Computed values

1. MgMnTe₂ in Cm, monoclinic, +1.5% axial strain in the [001] direction: PBEsol theoretical energy band gap 1.2 eV
2. Rb₄TiPtBr₁₂ in P-3m1, trigonal: HSE06 theoretical energy band gap 2.4 eV